Pt adatom on free-standing single-layer 1H-MoS2 under 6% biaxial tensile strain, with one S vacancy in the top face and one in the bottom face as close as possible; HSE06+rVV10 on r2SCAN+rVV10 geometries (remark: the same calculation in r2SCAN+rVV10 missed its lab check); relative energy of the deepest site (zero: adatom on pristine sheet): -4.12 eV; ETS for penetration vs. adatom on the pristine sheet: -4.15 eV
N vacancy close to the Si3N4/Al0.25Ga0.75N interface for the two polar orientations of Al0.25Ga0.75N, a-Si3N4, 5.5 Å from interface 1 on metal-polar Al0.25Ga0.75N(0001), site with 3 Si neighbours; TASK (remark: one site in one model; the defect moves or rebonds away from this site; the same calculation in HSE06 missed its lab check); effective correlation energy U (negative for negative-U behavior), charge state 0: -1.25 eV
Ru deposition on an Ru(10-15) substrate by thermal ALD with sequential exposures to Ru(MeNC(Me)NMe)2(CO)2 and NH3, doses: 10 Pa for 2 s then 100 Pa for 10 s, with 5 s purges, Me-amd: N,N'-dimethylacetamidinate; a mean-field microkinetic model on RPBE//rev-vdW-DF2 (worse than guessing on published processes) (remark: this model missed its lab check; every site acts as a step edge in the model; the precursor already loosens a ligand as it lands; the model has no sink for the precursor's carbon, so any that stays limits growth; unlimited, CVD-like growth from an endless supply of gas, with solid C favoured; not yet steady); net Ru gain per ALD cycle at a substrate temperature of 200 °C: 2.0 atoms/nm²
monoclinic hafnia, Ca–W complex (Ca_Hf–W_Hf), spin-1 center in the -2 charge state, symmetry close to C1; PBEsol on HSE06 geometries; N↑ − N↓ summed over all Ca atoms: 0.00 electrons; N↑ − N↓ summed over all Hf atoms: 0.14 electrons; N↑ − N↓ summed over all O atoms: 0.51 electrons; N↑ − N↓ summed over all W atoms: 1.34 electrons
bare AlN(10-10), ordered monolayer of the sulfonic acid C10H5F17O3S (R-SO3H → RSO3* + H*, R = 1H,1H,2H,2H-perfluorodecyl, H* on a surface anion); rev-vdW-DF2 (remark: not checked against measurements; a small difference, which magnifies errors); reaction energy per additional molecule as coverage goes from 2.16 to 2.59 nm⁻² (negative if favourable): -5.5 eV; reaction energy per additional molecule as coverage goes from 2.59 to 3.24 nm⁻² (negative if favourable): -5.8 eV
amorphous SiO2 on (-201) β-Ga2O3, Si atom (bonded to 3 O at 1.60 to 1.64 Å and 1 Si at 2.28 Å; 2.6 Å from the defect's centre; 2.5 Å into the amorphous SiO2 from the interface) at an O vacancy (charge 0; 1.3 Å into the amorphous SiO2 from the interface) in a stack; PBEsol ΔSCF on HSE06 geometries (remark: atoms' shifts narrowly missed their lab check; one small model of the interface; the frozen core made Si's shifts 12% too large in test molecules); Si 2p core-level shift relative to the same atom in the defect-free structure: -2.16 eV; Si 2p ΔBE, initial-state part (with defect minus without, same atom): -1.79 eV; screening part of the defect-induced Si 2p core-level shift (same atom, with vs. without the defect): -0.37 eV
a free-standing (100) film of 7 cation layers cut from rock salt (Fm-3m) MgO, 3×3 cell, bare, doped with 1 Ba for Mg per 79 Å² cell, dopants in the second cation layer; PBEsol on r2SCAN+rVV10 geometries (remark: the same calculation in r2SCAN+rVV10 missed its lab check); segregation energy of Ba from the film's middle, negative if favorable: -0.375 eV per Ba
(OH + H)/Si0.5Ge0.5(100) (Si–OH and Ge–H on each dimer, alternate sides of the row), C atom (in C8H25HfN4; bonded to 3 H and N; C-N 1.46 Å; one of 2 alike) of reacted Hf(NMe2)4 (turned into C8H25HfN4 (with H from the slab, on O)), surface coverage 0.82 nm⁻²; HSE06 ΔSCF on r2SCAN+rVV10 geometries (remark: not checked against measurements; one random arrangement of the alloy; other products may be lower); carbon 1s core-electron binding-energy shift relative to C bonded to 3 H and N in gaseous Hf(NMe2)4, averaged over 8 such atoms: -1.33 eV
single Ca atom on suspended single-layer 1H-MoTe2 with one V_Te in the top face, at its adsorption site for approach from above, sheet supercell of 62 atoms; r2SCAN+rVV10; E_HOMO − E_vac (atom side): -4.53 eV; lowest unoccupied eigenvalue aligned to the electrostatic vacuum potential on the atom's side: -3.63 eV
titanium disilicide (space group Fddd), Cl on Si's site near Si on Ti's site, cell axes in order of increasing length a, b, c; RPBE (remark: not checked against measurements); formation energy relative to that of off-center Cl on Ti's site: -0.54 eV
amorphous 1:1:4 indium-gallium-zinc oxide, Zn atom (neighbours O at 2.01, 2.05 and 2.13 Å; H at 1.64 Å; nearest metal Zn at 2.79 Å; 1.64 Å from the defect) at an O vacancy with one H 2.3 Å away (charge 0; as H on metal; the missing O was bonded to 1 In and 3 Zn; the metals nearest to the vacant site are Zn at 1.7 Å, Zn at 1.8 Å, Zn at 1.8 Å, In at 2.3 Å and Ga at 3.6 Å); HSE06 on r2SCAN geometries (remark: a learned potential made the glass; it may ionize in a larger cell; this form is never the stable one in HSE06); s-orbital spin population in the atom's PAW sphere: -0.004 electrons; p-projected spin density integrated over the atomic PAW sphere: 0.008 electrons; local d spin magnetization in the PAW sphere: 0.016 electrons
amorphous 3:2:1 indium-gallium-zinc oxide, O atom (bonded to 3 In and 1 Zn at 2.03 to 2.27 Å), undefected host, quenched structure no. 8; HSE06 on r2SCAN geometries (remark: such values missed their lab check; a learned potential made the glass); ¹⁷O QCC (C_Q): 2.69 MHz
YAl3N4 (space group Cm), Au-for-Al substitution, ordered-alloy cell, site 2a, N coordination number 4, mean interatomic distance to these N atoms 1.96 Å; r2SCAN with HSE06 band edges (remark: such peaks were too low in GaN); PL peak position for radiative electron capture by the -1 charge state: 1.30 eV
titanium monosilicide (space group Pnma), vanadium-for-Ti substitution, element-rich limits at μi = μi(pure element) or where a vacancy formation energy reaches zero, other compounds neglected; optB86b-vdW on r2SCAN geometries (remark: not checked against measurements); heat of solution of bulk vanadium at the Ti-rich limit: 0.86 eV; heat of solution of bulk vanadium at the Si-rich limit: -0.69 eV
amorphous In-Zn mixed oxide with a molar In-to-Zn ratio of 1:5, O atom (bonded to 1 In and 3 Zn; 3.50 Å from the defect) at interstitial H (charge +1; as a hydroxyl; nearest metals Zn at 2.2 Å, Zn at 2.4 Å, Zn at 2.6 Å, Zn at 2.7 Å and In at 2.8 Å); r²SCAN (remark: not checked against measurements; a learned potential made the glass; without the cell's charged background, about 0.2 eV higher per unit of positive charge; with the core hole its sign may differ); O 1s binding energy shift in the initial-state approximation, relative to the O mean in the pristine film: 0.02 eV; initial-state contribution to the O 1s binding energy shift, referenced to the same atom with no defect present: 0.18 eV
amorphous 1:4:1 indium-gallium-zinc oxide, Ga atom (with a share of the trapped electrons; neighbours O at 1.89, 1.89 and 1.99 Å; nearest metal Ga at 2.43 Å; 1.57 Å from the defect) at an O vacancy (charge 0; the missing O was bonded to 3 Ga; nearest metals Ga at 1.5 Å, Ga at 1.6 Å, Ga at 2.6 Å, Ga at 3.5 Å and Zn at 3.5 Å); HSE06 on r2SCAN geometries (remark: such values missed their lab check; a learned potential made the glass); ⁷¹Ga quadrupolar coupling constant C_Q: -23.1 MHz; electric-field-gradient (EFG) asymmetry η: 0.78